{"formula": "Ti4C3O", "sg": "R-3m", "case": "(11-20) facet, 6.1 Å thick", "xc": "r2SCAN", "work function [eV]": 3.53}